Simulation summary

According to r2SCAN+rVV10, Cu (Fm-3m) has a shear modulus of 60 GPa and a Young's modulus of 162 GPa. Measurements on Cu (Fm-3m) find a shear modulus of 46 GPa (fcc) and a Young's modulus of 120 GPa (fcc).

At the r²SCAN level, tetragonal Cu$_{2}$InGaS$_{4}$ (I$\bar{4}$) shows a shear modulus of 32 GPa and a Young's modulus of 85 GPa.